DFT results

compound & case & functional & remark & quadrupole coupling C_Q of ¹¹⁵In [MHz] \\
\hline
a-InGaZnO (In:Ga:Zn = 2:2:1) & In atom (bonded to 6 O; 3.11 Å from the defect) at interstitial H (charge -1; as H on metal; nearest metals Ga at 1.5 Å, Ga at 2.5 Å, In at 2.6 Å, In at 3.0 Å and In at 3.1 Å) & HSE06 on r²SCAN geometries & such values missed their lab check, which had only other elements; a learned potential made the glass; usually not the lowest form at this charge; includes a lasting rearrangement of the glass & -219 \\
amorphous In-Ga-Zn oxide (In:Ga:Zn = 1:1:4) & In atom (bonded to 6 O; to 5 O without the defect; 3.14 Å from the defect) at an O vacancy (charge +2; the missing O was bonded to 2 Ga and 1 Zn; nearest metals Zn at 2.6 Å, Ga at 3.0 Å, Zn at 3.1 Å, Ga at 3.1 Å and In at 3.1 Å) & LAK on r²SCAN geometries & such values missed their lab check, which had only other elements; a learned potential made the glass; includes a lasting rearrangement of the glass & 258 \\